Simulation summary

LDA predicts that the Ga_Cd defect (next to 4 Te) in Cd₂Mg₂STe₃ (space group Pmm2, No. 25) (1 in 8) (remark: doubtful) has a total spin moment per cell of 0.499 μ_B and a largest atomic spin magnetic moment of 0.120 μ_B.
r2SCAN gives niobium disilicide (NbSi₂) (space group P3₂12, No. 153) a unit-cell parameter a of 4.794 Å and a c lattice constant of 6.575 Å.
PBE gives the (101) surface of tetragonal BaFe2As2 (space group I4/mmm) (7.6 Å film) (remark: doubtful) a density of states within about 0.2 eV of the Fermi energy of 1.035 states/eV per atom.
revPBE+D3(BJ) gives Si2CGe (space group R3m) (remark: doubtful: it includes the strain energy of another functional's geometry) a formation energy of 0.28 eV/atom.
SevenNet-0 (machine-learned potential) gives Pb2ZrTiO6 (space group Imm2) a volume of 14.0 Å3/atom.
MACE-MPA-0 (machine-learned potential) gives MgHgO2 (space group C2) a C44 of 33.67 GPa.
HSE06@PBE predicts that the (110) surface of β-gallium(III) nitride (4.9 Å film) has an electron affinity of 4.04 eV. Experiment gives GaN (P63mc) an electron affinity of 4.1 eV.
PBEsol predicts that the neutral Si_C defect (3-fold site) in TaSiC₂ (space group P6₃mc, No. 186) (32-atom cell) has a density of states within about 0.4 eV of the Fermi energy of 0.353 states/eV per atom.